DFT results

[r2SCAN on HSE06 geometries] baddeleyite (ZrO₂), substitutional germanium impurity at the zirconium site adjacent to a substitutional germanium impurity at the zirconium site, charge +1, spin 1/2, about Ci symmetry, nucleus: Zr with 7 O at 2.05 to 2.30 Å, 4.52 Å from the atom with the most spin, mean of 2 alike (remark: the isotropic part lacks core polarization; in a test radical the isotropic part was over 25% off the all-electron value): axial hyperfine parameter b of ⁹¹Zr (defined by A∥ = a + 2b) = -0.19 MHz
[r2SCAN] rock-salt MgO, argon diffusing interstitially, path: the lowest for long-range travel, charge 0 (remark: a rival form or path lies close; not checked against measurements): ΔP_min, lowest principal value of the transition-state elastic dipole tensor less the orientational average of the ground-state one (P > 0 for expansion) = -22.6 eV, middle principal value of the elastic dipole difference between the transition state and the orientational average of the ground state, positive for expansion = 9.2 eV, max. principal value of the migration dipole tensor, transition state minus orientational average of the ground state (> 0 for expansion) = 17.4 eV
[PBEsol on HSE06 geometries] m-HfO₂, substitutional calcium impurity at the hafnium site adjacent to a substitutional tantalum impurity at the hafnium site, charge 0, spin 1/2, about C1 symmetry, nucleus: O with 2 Hf at 2.04 to 2.11 Å, 1 O at 2.12 Å and 1 Ca at 2.35 Å, with the most spin (remark: this charge is never the stable one): ¹⁷O isotropic hyperfine coupling constant = -29.7 MHz, uniaxial hyperfine constant b of the oxygen-17 nucleus (A∥ = a + 2b) = -77.9 MHz, e²qQ/h for ¹⁷O = -7.94 MHz, net unpaired spin inside the atomic Voronoi polyhedron = 0.502 electrons
[HSE06] α-Al2O3 in R-3c, Ca on Al's site next to interstitial Cu, charge -1, spin 1/2, about C3 symmetry, nucleus: Ca with 9 O at 2.04 to 2.80 Å, part of the defect, 2.7 Å from the atom with the most spin (remark: this charge is never the stable one): ⁴³Ca nuclear quadrupole coupling constant = -8.82 MHz, η = 0.00, net unpaired spin inside the atomic Voronoi polyhedron = 0.000 electrons
[HSE06-D3(BJ)//r2SCAN+rVV10] otherwise H-saturated 3C-SiC(001)-2×1 slab, reaction H(g) + NH2* → NH* + H2(g) (abstraction by a radical) at a surface Si atom, H bonded to a neighbouring Si, A = 1.52 nm² per cell (remark: not checked against measurements; an electron probably moves on adsorption; the surface has already gained unpaired spins): adsorption energy of the reactant before it reacts (negative values mean binding) = -0.72 eV
[r2SCAN] H interstitial near the Al₂O₃/4H-SiC(0001) interface, 0.4 Å into the amorphous Al2O3 from interface 2, the C face, (000-1), of 4H-SiC against Al2O3, bonded to 1 C at charge +1, bonded to 1 C at charge -1, Fermi level at the VBM of 4H-SiC, against H2 molecules (remark: one site in one model; the H stays a proton, with its electrons on the stack's own atoms; not checked against measurements): formation energy (q = 0) = 0.85 eV
[rev-vdW-DF2] Si(111), with one OH on each top Si atom, ordered monolayer of the aminosilane C16H37NSi (O-H* + R-SiMe2(NMe2) → O-SiMe2R* + HNMe2, R = dodecyl), 2.61 × 10¹⁴ molecules/cm², 1 per cell: no. of gauche bonds in tails = 0 per cell, ⟨N_bonds⟩ (molecule–surface) = 1 per molecule, d(Si_mol–O_surf) = 1.68 Å
[HSE06] hexagonal GaN, substitutional iron impurity at the gallium site adjacent to fluorine in an interstitial position, μ_tot(q = 0) = 4 μB, μ_tot(q = -1) = 5 μB (remark: the same atoms are lower as another defect; such values missed their lab check): luminescence band width at 0 K for capture of an electron by the defect with charge 0 = 0.51 eV